| Crystal | Symmetry | Functional | Remark | Magnetic moment [μB per atom] |
|---|---|---|---|---|
| CrHgTeO₆ | C2/c | r²SCAN+rVV10 | - | 0.00 |
| Ti₁₅CrN₈ | Imm2 | DFT (r2SCAN) | - | 0.00 |
| Ca7Zr4ReO16 | P1 | DFT (r2SCAN) | the magnetic order is undecided | 0.11 |
| ordered ZnSnAs₁.₅P₀.₅ | C2 | DFT (r2SCAN) | - | 0.00 |
| NiHf₃C | Cmcm | DFT (r2SCAN) | - | 0.00 |
| Sn₈MnPb₇Te₁₆ | Cm | DFT (r2SCAN) | - | 0.00 |
| CeCo4B4-type Rh₄LuB₄ | - | DFT (r2SCAN) | - | 0.00 |
| W2Mo | I4/mmm | DFT (r2SCAN) | - | 0.00 |